Simulation summary

HSE06 run on theta-alumina, oxygen vacancy, net charge +1, electron spin 1/2, host O site with 3 bonds to Al averaging 1.83 Å, symmetry close to Cs (remark: this charge is never the stable one) finished: total spin population on the Al atoms = 0.69 electrons, total spin population on the O atoms = 0.31 electrons